Formula  System  Theory  Remark  min. Zr-O bond distance [Å]  Longest Zr–O bond length [Å]  Zr(surface)-Cl(adsorbate) bond distance [Å]
hydroxylated monoclinic ZrO2(-111) surface (4.5 bridging OH/nm²)  surface Zr atom (bonded to 6 O, and to Cl of the adsorbate; 1.6 Å below the adsorbate-free surface's top heavy atom) beside reacted SOCl2 (split into OS (on O and Zr), HCl (with H from the slab, on Zr) and Cl (on Zr)), 0.75 nm⁻² coverage  r²SCAN+rVV10  other products may be lower  2.01  2.27  2.95